Q: What does r2SCAN+rVV10 give for Bi$_{4}$AgRh$_{3}$Ba$_{2}$ (#115)?
A: The reflectance (450 nm) is 30 %, the reflectance (550 nm) is 42 %, the reflectance (633 nm) is 49 % and the reflectance (650 nm) is 51 %.

Task: estimate the r2SCAN meta-GGA result for Cu$_{3}$CaSr (#63).
Answer: reflectance (450 nm) 50 %, reflectance (550 nm) 59 %, reflectance (633 nm) 59 % and reflectance (650 nm) 59 %

Q: What does r2SCAN meta-GGA give for La2YZnO (P4/mmm)?
A: The reflectance (450 nm) is 59 %, the reflectance (550 nm) is 64 %, the reflectance (633 nm) is 62 % and the reflectance (650 nm) is 61 %.

Task: estimate the r2SCAN meta-GGA result for GaInMg$_{5}$ (#15).
Answer: reflectance (450 nm) 84 %, reflectance (550 nm) 82 %, reflectance (633 nm) 81 % and reflectance (650 nm) 81 %

Task: estimate the r2SCAN meta-GGA result for AlZnMgCa (#216).
Answer: reflectance (450 nm) 55 %, reflectance (550 nm) 73 %, reflectance (633 nm) 73 % and reflectance (650 nm) 73 %

Task: estimate the r2SCAN meta-GGA result for ZrHf$_{2}$MgN$_{4}$ (#74).
Answer: reflectance (450 nm) 5 %, reflectance (550 nm) 55 %, reflectance (633 nm) 67 % and reflectance (650 nm) 69 %

Q: What does r2SCAN meta-GGA give for Hf2FePt (P4/mmm)?
A: The reflectance (450 nm) is 47 %, the reflectance (550 nm) is 49 %, the reflectance (633 nm) is 49 % and the reflectance (650 nm) is 49 %.

Q: What does r2SCAN meta-GGA give for AlCuNd (#189)?
A: The reflectance (450 nm) is 52 %, the reflectance (550 nm) is 55 %, the reflectance (633 nm) is 55 % and the reflectance (650 nm) is 55 %.

Task: estimate the r2SCAN meta-GGA result for Ga$_{2}$Zn$_{10}$Mg (#69).
Answer: reflectance (450 nm) 84 %, reflectance (550 nm) 84 %, reflectance (633 nm) 85 % and reflectance (650 nm) 85 %

Q: What does r2SCAN meta-GGA give for SnRh$_{2}$ (#62)?
A: The reflectance (450 nm) is 51 %, the reflectance (550 nm) is 56 %, the reflectance (633 nm) is 62 % and the reflectance (650 nm) is 63 %.

Task: estimate the r2SCAN meta-GGA result for SnAu$_{4}$Ca$_{3}$ (#166).
Answer: reflectance (450 nm) 62 %, reflectance (550 nm) 67 %, reflectance (633 nm) 66 % and reflectance (650 nm) 65 %

Task: estimate the r2SCAN meta-GGA result for Ru$_{5}$Ta$_{2}$ScB$_{2}$ (#65).
Answer: reflectance (450 nm) 56 %, reflectance (550 nm) 55 %, reflectance (633 nm) 54 % and reflectance (650 nm) 54 %